MnPd2O6 (P-31m), at 600 K by r2SCAN+rVV10 => cutoff frequency for 50% of the phonon heat transport in 100 nm grains 139 1/cm, cutoff frequency for 90% of the phonon heat transport in 100 nm grains 277 1/cm
Bi2Se2S (R3m), holes by HSE06+SOC => S (900 K, doping 1e+18 cm⁻³) -79 μV K⁻¹, S (900 K, doping 1e+19 cm⁻³) 227 μV K⁻¹, S (900 K, doping 1e+20 cm⁻³) 318 μV K⁻¹, S (900 K, doping 1e+21 cm⁻³) 158 μV K⁻¹